trigonal Ga6P3As2Sb (P3m1) by GFN1-xTB (tight binding) → C44 24.56 GPa, Poisson's ratio from the Hill-averaged bulk and shear moduli 0.295, Vickers hardness (empirical model) 4.494 GPa, polycrystalline longitudinal elastic wave velocity vl 4.761 km/s, shear sound speed (polycrystalline) 2.567 km/s, Debye temperature ΘD from the average sound velocity 295.8 K
trigonal Mg3ZnGe2O8 (P-3m1) by PET-OMat-S+D3(BJ) (machine-learned potential) → C44 56.41 GPa, Poisson's ratio from the Hill-averaged bulk and shear moduli 0.324, polycrystalline longitudinal elastic wave velocity vl 6.407 km/s, shear sound speed (polycrystalline) 3.273 km/s, Debye temperature ΘD from the average sound velocity 488.9 K
trigonal Ti3VC2Si2 (P3m1) by MACE-MPA-0 (machine-learned potential) → C44 129.0 GPa, Poisson's ratio from the Hill-averaged bulk and shear moduli 0.240, polycrystalline longitudinal elastic wave velocity vl 8.247 km/s, shear sound speed (polycrystalline) 4.826 km/s, Debye temperature ΘD from the average sound velocity 685.9 K
tetragonal SrBe2N2 (I4/mcm) by PET-OMAD-S (machine-learned potential) → C44 44.01 GPa, Poisson's ratio from the Hill-averaged bulk and shear moduli 0.232, polycrystalline longitudinal elastic wave velocity vl 7.192 km/s, shear sound speed (polycrystalline) 4.247 km/s, Debye temperature ΘD from the average sound velocity 618.0 K
rhombohedral RuAg4 (R-3m) by MACE-MPA-0 (machine-learned potential) → C44 24.84 GPa, Poisson's ratio from the Hill-averaged bulk and shear moduli 0.348, polycrystalline longitudinal elastic wave velocity vl 3.878 km/s, shear sound speed (polycrystalline) 1.874 km/s, Debye temperature ΘD from the average sound velocity 243.9 K
tetragonal Hf5BN4 (I4/m) by PET-OMAD-S (machine-learned potential) → C44 127.0 GPa, Poisson's ratio from the Hill-averaged bulk and shear moduli 0.234, polycrystalline longitudinal elastic wave velocity vl 5.734 km/s, shear sound speed (polycrystalline) 3.381 km/s, Debye temperature ΘD from the average sound velocity 489.6 K
rhombohedral SrTiF6 (R-3m) by PET-MAD-S 1.6+D3(BJ) (machine-learned potential) → C44 21.64 GPa, Poisson's ratio from the Hill-averaged bulk and shear moduli 0.335, polycrystalline longitudinal elastic wave velocity vl 5.020 km/s, shear sound speed (polycrystalline) 2.502 km/s, Debye temperature ΘD from the average sound velocity 357.9 K
CuPt-ordered In2AsSb by DFT-r2SCAN → C44 21.90 GPa, Poisson's ratio from the Hill-averaged bulk and shear moduli 0.283, Vickers hardness (empirical model) 3.723 GPa, polycrystalline longitudinal elastic wave velocity vl 3.828 km/s, shear sound speed (polycrystalline) 2.106 km/s, Debye temperature ΘD from the average sound velocity 220.5 K
Rb2H2S (I4/mmm) by PET-OMAD-S (machine-learned potential) → C44 8.75 GPa, Poisson's ratio from the Hill-averaged bulk and shear moduli 0.181, polycrystalline longitudinal elastic wave velocity vl 3.557 km/s, shear sound speed (polycrystalline) 2.221 km/s, Debye temperature ΘD from the average sound velocity 258.5 K
cubic Ag3Ge (Pm-3m) by DFT (LDA) → C44 36.71 GPa, Poisson's ratio from the Hill-averaged bulk and shear moduli 0.395, polycrystalline longitudinal elastic wave velocity vl 3.982 km/s, shear sound speed (polycrystalline) 1.661 km/s, Debye temperature ΘD from the average sound velocity 220.7 K
In4P3Sb (R3m) by rev-vdW-DF2 → C44 21.50 GPa, Poisson's ratio from the Hill-averaged bulk and shear moduli 0.302, Vickers hardness (empirical model) 3.596 GPa, polycrystalline longitudinal elastic wave velocity vl 4.156 km/s, shear sound speed (polycrystalline) 2.214 km/s, Debye temperature ΘD from the average sound velocity 240.3 K
rhombohedral LiN3 (R-3m) by PET-OMat-S (machine-learned potential) (remark: doubtful: the cell is unstable against strain in DFT) → C44 7.68 GPa, Poisson's ratio from the Hill-averaged bulk and shear moduli 0.295, polycrystalline longitudinal elastic wave velocity vl 5.450 km/s, shear sound speed (polycrystalline) 2.940 km/s, Debye temperature ΘD from the average sound velocity 436.0 K
tetragonal V2TaSi2 (P4/mbm) by MACE-MPA-0 (machine-learned potential) → C44 122.5 GPa, Poisson's ratio from the Hill-averaged bulk and shear moduli 0.257, polycrystalline longitudinal elastic wave velocity vl 6.551 km/s, shear sound speed (polycrystalline) 3.746 km/s, Debye temperature ΘD from the average sound velocity 514.9 K
tetragonal LiZn2AlSe4 (I-4) by PET-MAD-S 1.6 (machine-learned potential) → C44 33.46 GPa, Poisson's ratio from the Hill-averaged bulk and shear moduli 0.282, polycrystalline longitudinal elastic wave velocity vl 4.389 km/s, shear sound speed (polycrystalline) 2.420 km/s, Debye temperature ΘD from the average sound velocity 283.4 K
hexagonal HfPd2Si (P63/mmc) by PET-MAD-S 1.6 (machine-learned potential) → C44 78.32 GPa, Poisson's ratio from the Hill-averaged bulk and shear moduli 0.306, polycrystalline longitudinal elastic wave velocity vl 5.072 km/s, shear sound speed (polycrystalline) 2.681 km/s, Debye temperature ΘD from the average sound velocity 353.2 K
AlLa2 (P4/mmm) by MACE-MPA-0 (machine-learned potential) → C44 32.25 GPa, Poisson's ratio from the Hill-averaged bulk and shear moduli 0.267, polycrystalline longitudinal elastic wave velocity vl 3.592 km/s, shear sound speed (polycrystalline) 2.026 km/s, Debye temperature ΘD from the average sound velocity 214.7 K